Simulation summary

DFT-PBEsol run on Si(100)-(2×1), with one OH and one H on each dimer, and every OH on the same side of the row, band of the Si-O stretch of O bonded to Hf and Si (mixed with the antisymmetric Hf-O stretch of O bonded to Hf and Si; the lower in wavenumber of 2 such; one mode per cell) at the reacting site after the step O-H* + O-HfCl3* → (O)2HfCl2* + HCl (earlier: HfCl4 binds at O-H and loses Cl as HCl), 1.2 nm² cell (remark: not checked against measurements; the product may have lower forms; rough, from few k-points) finished: infrared intensity (per cell, summed over both in-plane directions) = 700 km/mol